- Ti2SiAsTe2 (space group P-4m2), two-dimensional crystal, 3L: HSE06+D3(BJ) (remark: doubtful) work function φ 4.77 eV
- KNaCd2Sb2 (space group P-3m1): PET-OMAD-S (machine-learned potential) volume per atom 29.0 Å³/atom
- AgGaSn2 (space group P4/mmm), Ge substituting for Sn, 25% Ge: WC N(E) within ~0.4 eV of E_F 0.352 states/eV per atom
- Ta3Nb5C6Si2 (space group P3m1): PET-OMAD-S (machine-learned potential) bulk modulus B_0 233 GPa
- (100)-oriented CaSbO4 surface (space group P-1), film thickness 15.4 Å: HSEsol calculated smallest direct gap 4.023 eV
- (101)-oriented Ti5Rh4Pt surface (space group P4/mmm), film thickness 5.7 Å: hybrid DFT (HSE06) calculated E_g 0.00 eV
- Zr3Al2O (space group P4132), (001) surface, 7.3 Å film: DFT-PBEsol work function φ 3.56 eV
- Ti3TaIn2C2 (space group P3m1), (11-20) surface, 7.8 Å film: DFT-PBEsol specific surface energy 2.52 J m⁻²
- Mg3Si2 (space group P4/mbm), As incorporated on the Si sublattice, substituted fraction x = 1/16: DFT (r2SCAN) N(E) within ~0.4 eV of E_F 0.284 states/eV per atom
- IrRh4Al5 (space group P4/mmm), neutral H interstitial, 40-site supercell, all Δμ = 0 relative to the elemental phases: DFT (r2SCAN) energy of formation 1.47 eV
- Ti2Ir9Ni (space group P4/mmm), neutral vacant Ni site, 48-atom simulation cell: HISS N(E) within ~0.4 eV of E_F 0.563 states/eV per atom
- (010)-oriented Hf5C4N surface (space group Immm), film thickness 4.6 Å: DFT (r2SCAN) work function φ 2.72 eV
- Fe5Si (space group P4/mmm): hybrid DFT (HSE06) calculated E_g 0.00 eV
- AgCu (space group R-3m), Cd incorporated on the Ag sublattice (site 3 of 3), 20% Cd doping: MS0 N(E) within ~0.4 eV of E_F 0.284 states/eV per atom
- MgHfAs2, (11-20) film, about 8 Å thick (on the ordered crystal's own axes), with Sb for the outermost As: DFT (LDA) work function φ 4.70 eV
- Na5InO4 (space group Pmmn), F incorporated on the O sublattice (site 1 of 2), substituted fraction x = 1/16: r2SCAN+D3(BJ) substitutional energy -0.52 eV
- PtTe, slab model of the (101) surface, approximately 14 Å thick, with Se on the outermost Te sites: HISS calculated smallest direct gap 1.592 eV
- HfMoSi (space group Pnma), neutral vacant Si site, 24-atom simulation cell: DFT (r2SCAN) mean outward displacement of first-shell atoms from the defect site -0.037 angstrom, maximum host-atom displacement Δr_max 0.075 angstrom
- Ba2Rh (space group P-3m1), (11-20) surface, 11.1 Å film: DFT (r2SCAN) calculated E_g 0.00 eV
- NbMo5W (space group Pm): DFT-PBEsol N(E) within ~0.4 eV of E_F 0.540 states/eV per atom, alloy formation enthalpy from the R-3m parent compounds NbMo6 and NbW6 2.378 meV/atom
- (010)-oriented KLi2Sb surface (space group Pmmn), film thickness 14.0 Å: DFT-PBEsol ionization potential 3.02 eV
- (110)-oriented Sr2OTe surface (space group Cmcm), film thickness 4.1 Å: DFT-PBEsol specific surface energy 0.55 J m⁻²
- Cs4Rb4TeSe3 (space group I4mm): DFT (r2SCAN) Hill-averaged shear modulus G_H 5.47 GPa, Hill-averaged Young's modulus 14.47 GPa, alloy formation enthalpy from the P4/nmm parent compounds CsRbTe and CsRbSe 4.876 meV/atom, Poisson's ratio from the Hill-averaged bulk and shear moduli 0.322, longitudinal sound velocity v_l (polycrystalline) 2.442 km/s, speed of sound (shear waves, polycrystal) 1.251 km/s
- MnFePd2Ni4 (space group Pmm2), neutral Pd-on-Fe antisite, 32-atom simulation cell: DFT-PBEsol N(E) within ~0.4 eV of E_F 1.037 states/eV per atom, DOS spin polarization near E_F -18.63 %, total magnetic moment per cell 34.8 μB, largest local spin magnetic moment μ_spin 3.362 μB
- ZrRhPdAu (space group Pmmm), neutral vacant Au site, 32-atom simulation cell: HSE12s (remark: doubtful: the average over energy may be far from the value at the Fermi level itself, and can even change the other way) N(E) within ~0.4 eV of E_F 0.110 states/eV per atom
- (100)-oriented WMoCr surface (space group P4/nmm), film thickness 4.6 Å: HSE12s+SOC calculated E_g 0.00 eV
- (010)-oriented Co5Pt6Cu surface (space group Cmmm), film thickness 5.7 Å: DFT (r2SCAN) N(E) within ~0.2 eV of E_F 0.742 states/eV per atom, DOS spin polarization near E_F -58.39 %, largest local spin magnetic moment μ_spin 2.283 μB
- Sc2Al3Ge2 (space group C2/m): DFT-PBEsol softest optical mode frequency at q = 0 (negative if unstable) 122.9 1/cm
- A15 niobium-germanium, Rh incorporated on the Ge sublattice, 12.5% Rh doping: r2SCAN+D3(BJ)-ATM N(E) within ~0.4 eV of E_F 0.924 states/eV per atom
- (0001)-oriented Au2Sb surface (space group P6_3/mmc), film thickness 12.8 Å: hybrid DFT (HSE06) calculated E_g 0.00 eV
- (110)-oriented SrHN surface (space group I4mm), film thickness 13.2 Å: DFT (r2SCAN) ionization potential 2.34 eV
- BaLa3 (space group R-3m): DFT (r2SCAN) volume per atom 41.4 Å³/atom